formula & space group & system & functional & remark & result \\
\hline
wet-etch step in which aqueous F⁻ breaks the Ge-N bond of Ge(OH)$_3$-NH$_2$ (a surface cluster model of surface-oxidized germanium nitride) & - & associative pathway, 3 additional explicit waters, etchant concentration 1 mol/L & r2SCAN-D4/SMD//B3LYP-D4 & this method missed its lab check; the change with temperature is unreliable & log10 of the Eyring rate constant per bond (s⁻¹) at 80 °C and 1 M etchant 7.7 \\
gaseous NI3⁺ & - & doublet, cation of: nitrogen triiodide & ωB97X-D3(BJ) & - & harmonic wave number ν̃ of vibration 1 of 6 in order of increasing energy 110 cm^-1; harmonic wave number ν̃ of vibration 2 of 6 in order of increasing energy 111 cm^-1; harmonic wave number ν̃ of vibration 3 of 6 in order of increasing energy 187 cm^-1; harmonic wave number ν̃ of vibration 4 of 6 in order of increasing energy 223 cm^-1; harmonic wave number ν̃ of vibration 5 of 6 in order of increasing energy 702 cm^-1; harmonic wave number ν̃ of vibration 6 of 6 in order of increasing energy 703 cm^-1 \\
amorphous In-Ga-Zn oxide (In:Ga:Zn = 3:2:1) & - & O atom (bonded to 3 In and 1 Ga; 2.51 Å from the defect) at interstitial H (charge +1; as a hydroxyl; nearest metals Ga at 2.4 Å, In at 2.6 Å, In at 2.9 Å, In at 2.9 Å and In at 3.1 Å) & DFT-r2SCAN & not checked against measurements; a learned potential made the glass; includes a lasting rearrangement of the glass; without the cell's charged background, about 0.2 eV higher per unit of positive charge; with the core hole its sign may differ & O 1s binding energy shift in the initial-state approximation, relative to the O mean in the pristine film 0.16 eV; O 1s BE shift (initial state only, same atom, defective minus pristine) -0.02 eV \\
Si(100)-(2×1):H (one H on each dimer atom) with 6.8 H per nm² replaced by Cl & - & removal of one surface atom as SiCl4(g), simulation cell with a 1.18 nm² cross-section parallel to the surface & HSE06//r2SCAN+rVV10 & not checked against measurements; an upper bound & lowest-energy removal cost among the sites examined, any ligands taken off the surface 5.40 eV \\
LuNiBC & P4/nmm, tetragonal & at the r2SCAN equilibrium geometry & r2SCAN + Boltzmann transport with a constant relaxation time & this method missed its lab check on Hall coefficients for a constant mean free path; a component's sign depends on the scattering that is assumed & ordinary Hall coefficient for B ∥ a and ω$_{cτ}$ ≪ 1 at 295 K (R$_H$ < 0 for electrons) -6.70 ×10⁻¹⁰ m³/C; low-field ordinary Hall coefficient R$_H$ at 295 K for B ∥ c -0.981 ×10⁻¹⁰ m³/C; direction-averaged ordinary low-field Hall coefficient R$_H$ at 295 K (negative for electrons) -4.79 ×10⁻¹⁰ m³/C \\
zinc-blende SiGe & F-43m & interstitial vanadium (V, which isn't a vacancy), an ordered alloy, in its lowest form at each charge & DFT-HSE06 & the spin is unsure; not checked against measurements & charge-state +1 relaxation volume, Fermi level pinned to the valence band edge 9.9 Å3; relaxation volume in charge state +1 with the Fermi level at the conduction band minimum 7.1 Å3; (dE_f/dε_∥)_min over orientations, (001) biaxial strain, tension positive, q = +1, E$_F$ = E$_{VBM}$ -82 meV/%; largest (most positive) strain derivative of the formation energy among defect orientations, (001) biaxial tension, charge state +1, Fermi level at the valence band maximum -61 meV/%; strain derivative of the defect formation energy for uniaxial stress along [110] (tensile strain positive), charge state +1, E$_F$ at the VBM, minimum over defect orientations -39 meV/%; max ∂E$_{form}$/∂ε for [110] uniaxial stress, tension positive, maximum taken over orientations, charge state q = +1, ε$_F$ = VBM -29 meV/% \\
one O2 molecule on free-standing monolayer 1H-MoS2 with one S vacancy in the upper face & - & - & HSE06-D3(BJ) on r2SCAN+rVV10 geometries & r2SCAN+rVV10 missed its lab check on the few such cases measured; the molecule can also react with the sheet & adsorption energy (in its physisorption well on the upper side, negative if bound) -0.157 eV \\
Si-terminated (112) slab of tetragonal WSi$_2$ with Ag substituted at one Si site 2.5 Å below the surface & - & - & RPBE on rescaled rev-vdW-DF2 geometries & the same calculation in rev-vdW-DF2 missed its lab check on pure metals & substitution energy E$_{sub}$ (Ag on the Si site, elemental solid reference states) 2.88 eV; energy of segregation from the corresponding site 4.4 Å deep to this site (negative if favorable) -0.12 eV \\
α-aluminium oxide & R$\bar{3}$c, rhombohedral & $\mathrm{Si_{i}}$ defect, net charge +4 e & DFT-HSE06 & - & minimum principal value of the onsite force-constant tensor Φ$_{ii}$ of the silicon atom 33.0 eV/Å²; intermediate principal value of the onsite force-constant tensor Φ$_{ii}$ of the silicon atom 33.0 eV/Å²; on-site force constant of Si along the stiffest direction 51.0 eV/Å² \\
0.25 ML O(hcp)/Ru(0001) in the (2×2) phase & - & butanethiol adsorbed, cell footprint 1.01 nm² & optB88-vdW//r2SCAN+rVV10 & not checked against measurements & ΔE$_{ads}$ for the molecularly adsorbed state (negative = stable) -1.74 eV \\
amorphous HfO2 with 6.7 OH per nm² & - & tetrakis(ethylmethylamido)hafnium adsorbed on a full inhibitor layer of butylphosphonic acid (bound by BuPO3H2 + OH* → PC4H10O3* + H2O; 3.3 per nm²), 1.19 nm² cell, gas at 10 Pa & transition-state theory on optB88-vdW//r2SCAN+rVV10 & not checked against measurements; one patch of a glass that a learned potential made; with estimated vibrations & log10(equilibrium coverage) of the molecularly adsorbed species at 250 °C, as a fraction of sites and with reactions neglected -6.8 \\
InGaZnO4 & P2/m & vacancy of Zn next to a vacancy of Zn, with its cations ordered, in its lowest form at each charge & DFT-HSE06 & the pair may not be bound; the supercell may bias an open shell's anisotropy; not checked against measurements & (-1/-3) charge transition level above the VBM at -1.5% hydrostatic volume change 2.039 eV; (-1/-3) charge transition level above the VBM at +1.5% hydrostatic volume change 2.063 eV; CTL (-1/-3) referenced to the valence band edge, -2% in-plane biaxial strain on (001) 2.061 eV; CTL (-1/-3) referenced to the valence band edge, +2% in-plane biaxial strain on (001) 2.034 eV; (-1/-3) charge transition level above the VBM at -1% strain under uniaxial stress along [100] 2.048 eV; (-1/-3) charge transition level above the VBM at +1% strain under uniaxial stress along [100] 2.058 eV \\